Simulation summary

DFT (PBEsol) predicts that CuBa2O3 in Immm (uniaxial strain ∥ [001]: -1%) has a lowest ω_opt(Γ) (< 0 if imaginary) of 88.79 1/cm.

MACE-MPA-0+D3(BJ) (machine-learned potential) predicts that BeCa3N2O in P4/mmm has a Voigt–Reuss–Hill shear modulus of 57.68 GPa, an aggregate Young's modulus Y (VRH) of 145.6 GPa, a second-order elastic constant C11 of 195.7 GPa, a second-order elastic constant C12 of 54.35 GPa, a second-order elastic constant C13 of 45.62 GPa and a second-order elastic constant C33 of 235.9 GPa.

r2SCAN meta-GGA gives AgBaSb in P63/mmc a formation energy per atom of -0.9 eV per atom.

PBE0 predicts that ordered Al0.25In0.75P0.75Sb0.25 in Pm (uniaxial strain ∥ [100]: +1.2%) has a calculated bandgap of 1.4 eV.